At the SCAN level, Co3RuNb2 (R-3m) ((0001) in-plane biaxial strain of -1.5%) shows a calculated bandgap of 0.00 eV. According to optB88-vdW, Al5NbTa2 (I4/mmm) has a volume per atom of 16.7 A^3/atom.